When barium zinc germanide (Ba3Zn2Ge4) (C2/m) is calculated with DFT (r2SCAN), the formation energy per atom is -0.62 eV/atom.
We ran r2SCAN+rVV10 on barium palladium copper antimonide (Ba2PdCuSb2) (P-6m2) and found that its formation energy per atom is -0.94 eV/atom.
We ran r2SCAN+rVV10 on GdAt2Br (C2/m) and found that its Gd–Br nearest-neighbor distance is 2.84 Å and its Gd–At nearest-neighbor distance is 3.14 Å.
We ran DFT (r2SCAN) on intermetallic Zr2TiAu (Ama2) (remark: metallic, and in good metals electrons carry most of the heat) and found that its ratio of bulk modulus to shear modulus is 2.13, its longitudinal sound velocity is 4.75 km/s, its transverse sound velocity is 2.55 km/s, its average elastic wave velocity vm is 2.85 km/s, its ΘD is 315 K and its minimum phonon thermal conductivity is 0.76 W/m-K.
When intermetallic MgZr4Co2In4 (P2/m) is calculated with DFT (r2SCAN), the resistivity–mean free path product along the worst axis is 43.3 ×10⁻¹⁶ Ω m² and the spin polarisation of the current is 3 %.
We ran r2SCAN with spin–orbit coupling on cesium barium cadmium oxide (Cs2BaCd2O4) (C2/m) and found that its valence-band spin splitting is 0.00 meV, its linear-in-k valence-band spin-splitting parameter is 0.00 eV Å, its spin-orbit-induced spin splitting in the conduction band is 0.00 meV and its spin-splitting parameter α of the conduction band is 0.00 eV Å.
We ran DFT (r2SCAN) on Na2Hf(PO4)2 (P-3) and found that its P–O nearest-neighbor distance is 1.50 Å, its Hf–O nearest-neighbor distance is 2.07 Å and its Na–O nearest-neighbor distance is 2.21 Å.
We ran DFT (r2SCAN) on magnesium palladium arsenide (Mg2Pd5As2) (P4/mmm) and found that its Im ε_inter at ħω = 0.5 eV is 48, its Im ε_inter at ħω = 0.75 eV is 40, its Im ε_inter at ħω = 1 eV is 40, its Im ε_inter at ħω = 1.25 eV is 37, its Im ε_inter at ħω = 1.5 eV is 37 and its Im ε_inter at ħω = 2 eV is 17.
When YNi2SbO6 (R3) is calculated with r2SCAN+U, the Sb 5p orbital occupancy per atom is 1.1, the DOS-weighted average of E − E_VBM over occupied Sb 5p states is -4.86 eV, the O 2p orbital occupancy per atom is 5.1 and the DOS-weighted average of E − E_VBM over occupied O 2p states is -2.73 eV.
We ran r2SCAN+rVV10 shifted to the HSE06 gap on Mg2CdCl6 (C2/m) and found that its static refractive index n(0) is 1.75, its high-frequency dielectric constant ε∞ is 3.07, its refractive index n (λ = 589 nm) is 1.77, its double refraction at long wavelengths is 0.037, its double refraction for 589 nm light is 0.039 and its Abbe value is 46.
When La3Pd4Zn4 (Immm) is calculated with DFT (r2SCAN), the K0 is 86 GPa.
We ran DFT (r2SCAN) on Cu15Ti2V3S20 (P-42m) and found that its elastic shear modulus is 23.0 GPa, its elastic modulus (E) is 58.6 GPa, its Poisson's coefficient ν is 0.27, its D_calc is 3.87 g/cm³, its bulk modulus is 43.1 GPa and its universal elastic anisotropy (AU) is 0.86.